Simulation summary

Task: estimate the r²SCAN result for an In atom (bonded to 4 O; 3.87 Å from the defect) at an O vacancy holding one H (charge -1; as H on metal; the missing O was bonded to 2 In and 1 Ga; nearest metals Zn at 1.7 Å, In at 2.0 Å, In at 2.5 Å, Zn at 3.0 Å and Ga at 3.5 Å) in a-InGaZnO4 obtained at a quenching rate of 270 K ps⁻¹ (remark: such values missed their lab check, which had only other elements; a learned potential made the glass; it may ionize in a larger cell; metals trap two of the electrons, and in HSE06 such forms are almost never as stable as charge +1).
Answer: QCC C_Q for In-115 192 MHz and asymmetry η_Q of the quadrupole coupling tensor 0.36

Task: estimate the r²SCAN result for an In atom (bonded to 6 O at 2.11 to 2.27 Å) in amorphous In-Ga-Zn-O (In:Ga:Zn = 2:2:1) (defect-free, melt-quenched sample 5) (remark: such values missed their lab check, which had only other elements; a learned potential made the glass).
Answer: QCC C_Q for In-115 -131 MHz and asymmetry η_Q of the quadrupole coupling tensor 0.29

Task: estimate the r²SCAN result for an In atom (bonded to 6 O; to 5 O without the defect; 2.74 Å from the defect) at interstitial H (charge -1; as a hydroxyl; nearest metals In at 2.7 Å, In at 2.7 Å, In at 2.9 Å, In at 3.1 Å and Zn at 3.1 Å) in amorphous indium zinc oxide with an atomic In:Zn ratio of 1:1 (remark: such values missed their lab check, which had only other elements; a learned potential made the glass; it may ionize in a larger cell; metals trap two of the electrons, and in HSE06 such forms are almost never as stable as charge +1; includes a lasting rearrangement of the glass).
Answer: QCC C_Q for In-115 -310 MHz and asymmetry η_Q of the quadrupole coupling tensor 0.56

Q: What does LAK on r²SCAN geometries give for an In atom (bonded to 6 O at 2.09 to 2.30 Å) in amorphous In-Ga-Zn-O (In:Ga:Zn = 10:1:1) (defect-free, melt-quenched sample 3) (remark: such values missed their lab check, which had only other elements; a learned potential made the glass)?
A: The QCC C_Q for In-115 is 184 MHz.

Task: estimate the LAK on r²SCAN geometries result for an In atom (with a share of the trapped electrons; neighbours O at 2.03, 2.10 and 2.16 Å; nearest metal Zn at 2.67 Å; 1.83 Å from the defect) at an O vacancy (charge 0; the missing O was bonded to 3 In and 1 Zn; nearest metals Zn at 1.7 Å, In at 1.8 Å, In at 2.2 Å, In at 2.6 Å and Zn at 3.5 Å) in amorphous In-Ga-Zn-O (In:Ga:Zn = 2:1:1) (remark: such values missed their lab check, which had only other elements; a learned potential made the glass).
Answer: QCC C_Q for In-115 -230 MHz and asymmetry η_Q of the quadrupole coupling tensor 0.42

Q: What does r²SCAN give for an In atom (neighbours O at 2.11, 2.11, 2.20, 2.21, 2.27 and 2.38 Å; nearest metal In at 3.30 Å; 2.59 Å from the defect) at interstitial H (charge +1; as a hydroxyl; nearest metals In at 2.3 Å, In at 2.6 Å, Zn at 2.6 Å, In at 2.6 Å and In at 2.8 Å) in amorphous In-Ga-Zn oxide (In:Ga:Zn = 4:1:1) (remark: such values missed their lab check, which had only other elements; a learned potential made the glass)?
A: The QCC C_Q for In-115 is 112 MHz and the asymmetry η_Q of the quadrupole coupling tensor is 0.56.

Q: What does r²SCAN give for an In atom (bonded to 5 O at 2.04 to 2.29 Å) in amorphous In-Ga-Zn-O (In:Ga:Zn = 3:1:2) (defect-free, melt-quenched sample 2) (remark: such values missed their lab check, which had only other elements; a learned potential made the glass)?
A: The QCC C_Q for In-115 is 212 MHz and the asymmetry η_Q of the quadrupole coupling tensor is 0.83.

Q: What does HSE06 on r²SCAN geometries give for an In atom (bonded to 5 O; 2.99 Å from the defect) at an O vacancy (charge +2; the missing O was bonded to 1 In, 1 Ga and 2 Zn; nearest metals Zn at 2.1 Å, Zn at 2.1 Å, In at 2.4 Å, Ga at 2.6 Å and In at 3.0 Å) in amorphous In-Ga-Zn oxide (In:Ga:Zn = 2:1:3) (remark: such values missed their lab check, which had only other elements; a learned potential made the glass; the sign means little, as η is near 1)?
A: The QCC C_Q for In-115 is -148 MHz.